Simulation summary

## AgNa₇Te₄ (#137)
HSE06 results
calculated least direct gap: 2.52 eV
calculated band gap with spin-orbit coupling: 2.28 eV